DFT results

| Compound | System | Method | Remark | Result |
|---|---|---|---|---|
| amorphous InGaZnO4 of low density (4.75 g/cm³) | O atom (bonded to 2 Ga and 1 Zn; 2.91 Å from the defect) at an O vacancy (charge 0; the missing O was bonded to 2 In and 1 Ga; nearest metals Ga at 1.4 Å, In at 1.7 Å, In at 2.3 Å, Ga at 3.3 Å and Zn at 3.8 Å) | DFT-r2SCAN | such values missed their lab check; a learned potential made the glass | NQCC C_Q for ¹⁷O -4.53 MHz; EFG asymmetry parameter η 0.88 |
| amorphous In-Ga-Zn oxide (In:Ga:Zn = 4:1:1) | O atom (bonded to 2 In, 1 Ga and 1 Zn; 3.48 Å from the defect) at interstitial H (charge -1; as a hydroxyl; nearest metals Zn at 2.2 Å, In at 2.4 Å, In at 2.6 Å, Ga at 2.7 Å and Zn at 3.2 Å) | LAK on r²SCAN geometries | such values missed their lab check; a learned potential made the glass; the structure isn't a minimum in HSE06; metals trap two of the electrons, and in HSE06 such forms are almost never as stable as charge +1; includes a lasting rearrangement of the glass | NQCC C_Q for ¹⁷O -2.98 MHz |
| amorphous In-Ga-Zn oxide (In:Ga:Zn = 1:2:1) | O atom (bonded to 2 In and 1 Ga; to 1 In, 1 Ga and 1 Zn without the defect; 2.78 Å from the defect) at interstitial H (charge +1; as a hydroxyl; nearest metals Ga at 2.5 Å, Ga at 2.5 Å, In at 2.6 Å, Ga at 2.9 Å and Ga at 3.3 Å) | DFT-r2SCAN | such values missed their lab check; a learned potential made the glass | NQCC C_Q for ¹⁷O 5.60 MHz; EFG asymmetry parameter η 0.23 |
| amorphous phase of In-Ga-Zn-O with 1:1:2 cation stoichiometry | O atom (bonded to 1 Ga and 3 Zn; 3.81 Å from the defect) at an O vacancy holding one H (charge +1; as H on metal; the missing O was bonded to 1 In and 2 Zn; nearest metals Zn at 1.8 Å, In at 2.0 Å, Zn at 2.8 Å, Zn at 2.9 Å and Zn at 3.0 Å) | LAK on r²SCAN geometries | such values missed their lab check; a learned potential made the glass | NQCC C_Q for ¹⁷O 1.13 MHz |
| amorphous phase of In-Ga-Zn-O with 4:2:3 cation stoichiometry | O atom (bonded to 1 Ga and 2 Zn at 1.83 to 1.96 Å), quenched structure 5, no defects | HSE06 on r²SCAN geometries | such values missed their lab check; a learned potential made the glass | NQCC C_Q for ¹⁷O 5.14 MHz |
| amorphous ternary oxide containing indium and zinc in a mole ratio of 1 to 5 | O atom (bonded to 4 Zn; 3.31 Å from the defect) at interstitial H (charge +1; as a hydroxyl; nearest metals Zn at 2.4 Å, Zn at 2.5 Å, Zn at 2.6 Å, Zn at 2.6 Å and Zn at 2.7 Å) | LAK on r²SCAN geometries | such values missed their lab check; a learned potential made the glass; includes a lasting rearrangement of the glass | NQCC C_Q for ¹⁷O -2.15 MHz |
| amorphous In-Ga-Zn oxide (In:Ga:Zn = 5:1:6) | O atom (bonded to 3 In and 1 Zn; 3.89 Å from the defect) at an O vacancy holding two H (charge +2; as one H on metal and a hydroxyl; the missing O was bonded to 1 In and 3 Zn; nearest metals Zn at 1.8 Å, In at 2.0 Å, Zn at 2.4 Å, Zn at 2.4 Å and In at 3.6 Å) | HSE06 on r²SCAN geometries | such values missed their lab check; a learned potential made the glass; includes a lasting rearrangement of the glass | NQCC C_Q for ¹⁷O 2.83 MHz |
| amorphous In-Ga-Zn oxide (In:Ga:Zn = 2:1:1) | O atom (bonded to 2 In and 1 Ga; 3.61 Å from the defect) at interstitial H (charge +1; as a hydroxyl; nearest metals In at 2.6 Å, In at 2.8 Å, Ga at 2.8 Å, In at 2.9 Å and Ga at 3.1 Å) | LAK on r²SCAN geometries | such values missed their lab check; a learned potential made the glass | NQCC C_Q for ¹⁷O 4.14 MHz |
| amorphous ternary oxide containing indium and gallium in a mole ratio of 3 to 1 | O atom (bonded to 2 In and 1 Ga at 1.85 to 2.26 Å), quenched structure 3, no defects | LAK on r²SCAN geometries | such values missed their lab check; a learned potential made the glass | NQCC C_Q for ¹⁷O -2.89 MHz |
| amorphous phase of In-Ga-Zn-O with 2:2:1 cation stoichiometry | O atom (bonded to 2 In and 1 Ga; 2.99 Å from the defect) at interstitial H (charge +1; as a hydroxyl; nearest metals Zn at 2.5 Å, Zn at 2.7 Å, Ga at 2.8 Å, In at 2.8 Å and In at 2.9 Å) | HSE06 on r²SCAN geometries | such values missed their lab check; a learned potential made the glass | NQCC C_Q for ¹⁷O 4.81 MHz |
| amorphous phase of In-Ga-Zn-O with 1:3:6 cation stoichiometry | O atom (bonded to 1 Ga and 2 Zn; 3.00 Å from the defect) at interstitial H (charge +1; as a hydroxyl; nearest metals Ga at 2.4 Å, Zn at 2.4 Å, Ga at 2.6 Å, In at 2.9 Å and Ga at 3.1 Å) | DFT-r2SCAN | such values missed their lab check; a learned potential made the glass | NQCC C_Q for ¹⁷O 5.05 MHz; EFG asymmetry parameter η 0.60 |
| amorphous ternary oxide containing gallium and zinc in a mole ratio of 1 to 2 | O atom (bonded to 1 Ga and 2 Zn; 3.43 Å from the defect) at an O vacancy holding two H (charge +2; as one H on metal and a hydroxyl; the missing O was bonded to 1 Ga and 3 Zn; nearest metals Ga at 1.9 Å, Zn at 1.9 Å, Zn at 2.1 Å, Zn at 2.8 Å and Zn at 3.3 Å) | HSE06 on r²SCAN geometries | such values missed their lab check; a learned potential made the glass; the sign means little, as η is near 1 | NQCC C_Q for ¹⁷O -4.51 MHz |
| amorphous ternary oxide containing indium and gallium in a mole ratio of 1 to 2 | O atom (bonded to 2 In and 2 Ga; 2.61 Å from the defect) at an O vacancy (charge 0; the missing O was bonded to 1 In and 3 Ga; nearest metals In at 1.8 Å, Ga at 1.9 Å, Ga at 2.3 Å, Ga at 2.3 Å and Ga at 3.2 Å) | LAK on r²SCAN geometries | such values missed their lab check; a learned potential made the glass | NQCC C_Q for ¹⁷O 2.27 MHz |
| amorphous-phase Ga₂O₃ | O atom (neighbours Ga at 1.88 Å (which has 5 O), Ga at 1.94 Å (5 O), Ga at 1.96 Å (5 O); 2.52 Å from the defect) at interstitial H (charge -1; as H on metal; nearest metals Ga at 1.6 Å, Ga at 2.1 Å, Ga at 2.8 Å, Ga at 2.8 Å and Ga at 3.5 Å) | LAK on r²SCAN geometries | such values missed their lab check; a learned potential made the glass; usually not the lowest form at this charge | NQCC C_Q for ¹⁷O 3.95 MHz; EFG asymmetry parameter η 0.42 |
| amorphous In-Ga-Zn oxide (In:Ga:Zn = 10:1:1) | O atom (bonded to 4 In at 2.10 to 2.26 Å) (the lower in coupling of 2 such), defect-free, quenched sample 3 | DFT-r2SCAN | such values missed their lab check; a learned potential made the glass | NQCC C_Q for ¹⁷O -1.82 MHz; EFG asymmetry parameter η 0.72 |
| amorphous phase of In-Ga-Zn-O with 3:1:1 cation stoichiometry | O atom (bonded to 2 In and 1 Ga; 2.05 Å from the defect) at interstitial H (charge -1; as a hydroxyl; nearest metals In at 2.7 Å, In at 2.8 Å, In at 2.9 Å, In at 3.0 Å and Zn at 3.1 Å) | DFT-r2SCAN | such values missed their lab check; a learned potential made the glass; metals trap two of the electrons, and in HSE06 such forms are almost never as stable as charge +1; includes a lasting rearrangement of the glass | NQCC C_Q for ¹⁷O 3.94 MHz; EFG asymmetry parameter η 0.86 |